DFT results

The (11-20) facet of HfNbN$_2$ (P-6m2) (film thickness 7.6 Å) was studied in DFT (PBE), where its density of states within about 0.2 eV of the Fermi level equals 0.579 states/eV per atom.